First-principles data

With DFT-r2SCAN, we obtain for ordered In₀.₈Ga₀.₂Te₀.₈Se₀.₂ (Imm2) an a-axis length of 4.311 angstrom, a lattice constant b of 6.094 angstrom and a unit cell dimension c of 21.63 angstrom.